Formula & Space group & System & Method & Remark & Result \\
\hline
ZrCu4Al8 & Immm & neutral C interstitial, 26-atom cell, from the pure elements & PET-OMAD-S (machine-learned potential) & - & formation energy 0.89 eV \\
MgAl2Se4 & R-3m & sheet, 2 layers & HSE03+SOC & - & theoretical band gap E$_{g}$ 1.89 eV \\
Zr$_{5}$TiZn$_{6}$ & Cmmm & - & HSE06 hybrid DFT & doubtful: it includes the strain energy of another functional's geometry & heat of formation -0.27 eV/atom \\
La$_{8}$As$_{3}$Se$_{5}$ & R$\bar{3}$m & I$_{\mathrm{Se}}$ center (site 1 of 3), 1 in every 10 substituted & DFT (PBEsol) & - & mean density of states in a window of roughly ±0.4 eV centred on E$_{F}$ 0.497 states/eV per atom \\
Ir2Co & - & (110) film, about 9 Å thick ({100} on the underlying cubic axes) & r2SCAN meta-GGA & - & theoretical band gap E$_{g}$ 0.00 eV \\
Cd$_{3}$Hg$_{3}$S$_{5}$Te & P3m1 & neutral Te$_{\mathrm{i}}$ center, 36-site supercell, all Δμ = 0 relative to the elemental phases & AM05 & doubtful: it includes the strain energy of another functional's geometry & formation energy 1.57 eV \\
WPt & Amm2 & neutral W vacancy (next to 8 Pt and 4 W), 36-atom cell, Pt-rich & BEEF-vdW & doubtful: it includes the strain energy of another functional's geometry & formation energy 2.31 eV \\
MnAlF5 & Cmcm & Ga substituting for Al, 1 in 6 & RS-DDH & - & theoretical largest energy gap near the Fermi level 8.359 eV; theoretical E$_{LUMO}$ − E$_{HOMO}$ 8.359 eV; M$_{tot}$ per cell 30 μB; maximum atom-resolved spin moment 4.682 μB \\
Mg$_{2}$Ga$_{2}$Al$_{3}$ & C2/m & (001) face, 13.3-Å-thick slab & DFT (PBEsol) & - & mean density of states in a window of roughly ±0.2 eV centred on E$_{F}$ 0.468 states/eV per atom \\
CsLiHgF$_{6}$ & P312 & - & r2SCAN meta-GGA & without LO-TO splitting & ω$_{max}$(Γ) 462 cm⁻¹ \\
NiTa$_{2}$O$_{6}$ & P4$_{2}$/mnm & P$_{\mathrm{Ni}}$ center, 1 in every 4 substituted & PBEsol+DMFT & - & max. long-lived d moment (PM state) 1.877 μB; max. d-shell μ$_{inst}$ 1.919 μB \\
Ti$_{2}$FePt & P4/mmm & - & SCAN+rVV10 & - & mean density of states in a window of roughly ±0.4 eV centred on E$_{F}$ 0.788 states/eV per atom \\